Computed values

Task: estimate the r2SCAN+rVV10 result for TlPbInBr6 (P-31c).
Answer: average Bader volume of Tl 32.9 Å^3, average Bader volume of Pb 25.8 Å^3, average Bader volume of In 15.3 Å^3 and average Bader volume of Br 40.1 Å^3

Task: estimate the r2SCAN+U result for Ba4Mn3O12Ti (R-3m).
Answer: average Bader volume of Ba 21.2 Å^3, average Bader volume of Mn 6.6 Å^3, average Bader volume of Ti 7.0 Å^3 and average Bader volume of O 12.2 Å^3